First-principles data

Q: What does DFT (r2SCAN) give for LiCd<sub>3</sub> [No. 221]?
A: The density of states within about 0.2 eV of the Fermi level is 0.330 states/eV per atom, the mean Fermi velocity is 12.33 10⁵ m/s, the shear modulus (Hill average) is 14.91 GPa, the Young's modulus (Hill average) is 40.33 GPa, the elastic constant C11 is 56.81 GPa and the elastic constant C12 is 40.00 GPa.

Task: estimate the HSE06@PBE result for a sheet of H<sub>4</sub>MgCdO<sub>4</sub>.
Answer: ionization potential 5.53 eV

Q: What does DFT (PBE) give for GdInGa2O6 [Cm]?
A: The net magnetic moment is 0.70 μB per atom.

Task: estimate the DFT (PBEsol) result for CdZnS2 [P-4m2] (+1% uniaxial strain along [110]).
Answer: mean electron effective mass 0.15 electron masses

Q: What does PET-OMat-S+D3(BJ) (machine-learned potential) give for Ga<sub>4</sub>AlPAs<sub>4</sub> [No. 8]?
A: The volume is 22.3 Å³ per atom.

Q: What does PET-OMat-S (machine-learned potential) give for Fe<sub>5</sub>NiO<sub>8</sub> [No. 166] (-0.5% biaxial strain in the (0001) plane) (remark: not the ground state)?
A: The volume is 11.0 Å³ per atom.

Q: What does r2SCAN+rVV10 give for AgCu2Sn [Fm-3m]?
A: The density of states within about 0.2 eV of the Fermi level is 0.213 states/eV per atom and the mean Fermi velocity is 12.68 10⁵ m/s.

Task: estimate the DFT (PBEsol) result for a sheet of TaSe<sub>2</sub>.
Answer: work function 5.45 eV

Q: What does PBE+D3(BJ) give for HfSSe [No. 10] (+3% biaxial strain in the (100) plane, other dimensions held) (remark: without LO-TO splitting)?
A: The highest zone-center phonon frequency is 298 cm⁻¹.

Task: estimate the DFT (PBEsol) result for a sheet of Al2SeS (+1.5% biaxial strain in its plane).
Answer: ionization potential 5.96 eV

Q: What does DFT (r2SCAN) give for ordered NiSi<sub>0.25</sub>Ge<sub>0.75</sub> [No. 31] (+1.5% uniaxial strain along [001])?
A: The lattice constant a is 3.353 Å, the lattice constant b is 10.63 Å, the lattice constant c is 5.835 Å, the density is 7.674 g/cm³, the mean distance to the nearest neighbour is 2.314 Å and the shortest distance from Si to its first shell of neighbours is 2.265 Å.

Task: estimate the DFT (r2SCAN) result for CuPbAlAs<sub>2</sub> [No. 47].
Answer: volume 25.8 Å³ per atom

Q: What does GFN1-xTB (tight binding) give for CdZnGa<sub>4</sub>O<sub>8</sub> [No. 12]?
A: The volume is 11.5 Å³ per atom.

Q: What does DFT (PBEsol) give for ordered Hf<sub>0.5</sub>Ti<sub>0.5</sub>N [No. 160]?
A: The resistivity times mean free path, ρλ (in the basal plane) is 12.98 10⁻¹⁶ Ω m² and the resistivity times mean free path, ρλ (along c) is 12.57 10⁻¹⁶ Ω m².

Q: What does DFT (r2SCAN) give for Sn<sub>6</sub>SiO<sub>8</sub> [No. 186]?
A: The computed band gap is 1.97 eV.

Task: estimate the DFT (PBEsol) result for NbVC [No. 156].
Answer: lattice constant a 2.999 Å, lattice constant c 4.718 Å, density 7.043 g/cm³, mean distance to the nearest neighbour 2.076 Å, shortest distance from C to its first shell of neighbours 2.031 Å and longest distance from C to its first shell of neighbours 2.167 Å